{"compound": "monoclinic BiNbO4 (bismuth orthoniobate)", "space_group": "Cc", "method": "DD-r2SCANH with spin-orbit coupling", "calculated bandgap energy [eV]": 4.6, "observed": "BiNbO4 (phase not stated): band gap = 2.6 eV"}